Simulation summary

crystal; space group; method; volume per atom [A^3/atom]
CaPtAs₂; Cmcm; PET-OMat-S (machine-learned potential); 21
Mg₂Zn₂S₃Te; R3m; DFT (r2SCAN); 23